{"formula": "Sc₂Ni", "sg": "C2/m, no. 12", "xc": "r²SCAN", "worst-axis ρ_0λ [×10⁻¹⁶ Ω m²]": 40.0, "transport spin polarization P_t [%]": 27}
{"formula": "Sr₂MgAu₃Ga₄", "sg": "P4̄m2, no. 115", "xc": "r²SCAN", "worst-axis ρ_0λ [×10⁻¹⁶ Ω m²]": 21.6}
{"formula": "Ba2RhPt3Ga4", "sg": "P-4m2", "xc": "r²SCAN", "worst-axis ρ_0λ [×10⁻¹⁶ Ω m²]": 39.9}
{"formula": "Sr5In2Sn", "sg": "I4/mcm", "xc": "r²SCAN", "worst-axis ρ_0λ [×10⁻¹⁶ Ω m²]": 118, "transport spin polarization P_t [%]": 4}
{"formula": "Co₅Ni₆Pt", "sg": "Cmmm, no. 65", "xc": "r²SCAN", "worst-axis ρ_0λ [×10⁻¹⁶ Ω m²]": 9.51, "transport spin polarization P_t [%]": 69}
{"formula": "ordered Hf₀.₅Zr₀.₅In", "sg": "Cmmm, no. 65", "xc": "r²SCAN", "worst-axis ρ_0λ [×10⁻¹⁶ Ω m²]": 16.9}
{"formula": "Sr₂Pd₆InSb", "sg": "C2/m, no. 12", "xc": "r²SCAN", "worst-axis ρ_0λ [×10⁻¹⁶ Ω m²]": 31.1}
{"formula": "Zr₂PdCu₂", "sg": "P4/mbm, no. 127", "xc": "r²SCAN", "worst-axis ρ_0λ [×10⁻¹⁶ Ω m²]": 18.3}
{"formula": "Zr₃CSe₃", "sg": "P2₁/m, no. 11", "xc": "r²SCAN", "worst-axis ρ_0λ [×10⁻¹⁶ Ω m²]": 413}
{"formula": "PtCuAu₁₄", "sg": "Amm2, no. 38", "xc": "r²SCAN", "worst-axis ρ_0λ [×10⁻¹⁶ Ω m²]": 13.3}
{"formula": "Ta₃RuRh₂", "sg": "Imma, no. 74", "xc": "r²SCAN", "worst-axis ρ_0λ [×10⁻¹⁶ Ω m²]": 10.4}
{"formula": "Nb₅P₄", "sg": "I4/m, no. 87", "xc": "r²SCAN", "worst-axis ρ_0λ [×10⁻¹⁶ Ω m²]": 42.0}
{"formula": "YbAu₂Si₂", "sg": "I4/mmm, no. 139", "xc": "r²SCAN", "worst-axis ρ_0λ [×10⁻¹⁶ Ω m²]": 15.5}
{"formula": "La₄SiPBr₂", "sg": "P2/m, no. 10", "xc": "r2SCAN+rVV10", "worst-axis ρ_0λ [×10⁻¹⁶ Ω m²]": 46.8}
{"formula": "Zr₅Cu₄Zn", "sg": "P4/mmm, no. 123", "xc": "r²SCAN", "worst-axis ρ_0λ [×10⁻¹⁶ Ω m²]": 27.4, "transport spin polarization P_t [%]": -23}
{"formula": "Ca₃Rh₂P₃", "sg": "Cmcm, no. 63", "xc": "r²SCAN", "worst-axis ρ_0λ [×10⁻¹⁶ Ω m²]": 82.1}
{"formula": "Mg₃TiPd₄", "sg": "P4/mmm, no. 123", "xc": "r²SCAN", "worst-axis ρ_0λ [×10⁻¹⁶ Ω m²]": 11.1}
{"formula": "Y3Co2In", "sg": "P4/mmm", "xc": "r²SCAN", "worst-axis ρ_0λ [×10⁻¹⁶ Ω m²]": 30.7, "transport spin polarization P_t [%]": 56}
{"formula": "Ca₁₀Bi₃Sb₃", "sg": "P6̄2m, no. 189", "xc": "r2SCAN+rVV10", "worst-axis ρ_0λ [×10⁻¹⁶ Ω m²]": 566, "transport spin polarization P_t [%]": 4}
{"formula": "ScPd₆In₅", "sg": "Cmmm, no. 65", "xc": "r²SCAN", "worst-axis ρ_0λ [×10⁻¹⁶ Ω m²]": 15.6}
{"formula": "BaCu₃Zn₂", "sg": "P6/mmm, no. 191", "xc": "r²SCAN", "worst-axis ρ_0λ [×10⁻¹⁶ Ω m²]": 16.7}
{"formula": "Ca6Cu2Zn", "sg": "Immm", "xc": "r²SCAN", "worst-axis ρ_0λ [×10⁻¹⁶ Ω m²]": 30.4, "transport spin polarization P_t [%]": -4}
{"formula": "La₆YIn", "sg": "P4/mmm, no. 123", "xc": "r²SCAN", "worst-axis ρ_0λ [×10⁻¹⁶ Ω m²]": 37.1}
{"formula": "ordered NiSn₀.₅Ge₀.₅", "sg": "Pbcm, no. 57", "xc": "r²SCAN", "worst-axis ρ_0λ [×10⁻¹⁶ Ω m²]": 13.3}